First-principles data

amorphous oxide of In and Zn in the atomic ratio 5:1, O atom (neighbours In at 2.10 Å (which has 6 O), In at 2.19 Å (5 O), In at 2.21 Å (5 O), In at 2.27 Å (6 O)), defect-free, quenched sample 7, 1 eV broadening, energy scale calibrated to ZnO's measured peak; r²SCAN with half a core hole (remark: such values missed their lab check; a learned potential made the glass); oxygen K-edge photoabsorption onset (defined by σ reaching 0.25 Mb): 531.23 eV; intensity-weighted mean energy of the O K-edge absorption (528–548 eV): 538.69 eV; O K-edge XANES peak energy (peak 1 of 4): 533.1 eV; hν at the 2nd of 4 O K-edge absorption maxima: 535.6 eV; oxygen K-edge NEXAFS peak position (3rd peak out of 4): 539.9 eV; photon energy of the 4th of 4 absorption maxima at the oxygen K edge: 543.2 eV